DFT results

Formula, System, Method, Remark, Result
(111) slab in vacuum with 5 cation layers cleaved from bulk cubic HfO₂ (space group P-43m), "double-sided HF adsorption, 1 per side per 44 Å² cell", LDA on r2SCAN+rVV10 geometries, "not checked against measurements; the film left that phase as it relaxed, and what it became depends on the search; sensitive to the arrangement of H", magnitude of the vacuum-level offset between the two faces 0.00 eV
"freestanding ZrO₂ membrane with (100) faces and 6 cation layers, derived from the antipolar orthorhombic Pbca polymorph", "indexed with a = 10.1 Å, b = 5.3 Å, c = 5.1 Å, coverage of 1 NH₃ per 27 Å² on each surface", HSE06 on r2SCAN+rVV10 geometries, not checked against measurements; sensitive to the arrangement of H, "magnitude of the vacuum-level offset between the two faces 0.01 eV; ionisation energy change ΔIE from the bare film (bulk band-edge reference, two-face average) -2.03 eV"
a free-standing (100) film of 6 cation layers cut from monoclinic (P21/c) Hf0.5Zr0.5O2, "Hf and Zr in alternate planes, with 2 HF taken up on each face per 27 Å² cell", LDA on r2SCAN+rVV10 geometries, not checked against measurements; sensitive to the arrangement of H, magnitude of the vacuum-level offset between the two faces 0.00 eV